Simulation summary

ZnTe (R-3m) / rVV10 / electron effective mass: 0.11 mₑ [experiment: ZnTe (cubic (Td), F-43m): electron mass = 0.12 m_e (single crystal)]
LiPdH (P4/mmm), (110)-oriented surface, 21.4 Å thin film / r2SCAN-L / WF: 3.32 eV
BaPt2AsSb (P21/m) / r2SCAN-L (remark: doubtful: it includes the strain energy of another functional's geometry) / E_f: -0.85 eV per atom
LiScIrSb (F-43m) / HSE06 (remark: doubtful: it includes the strain energy of another functional's geometry) / E_f: -0.99 eV per atom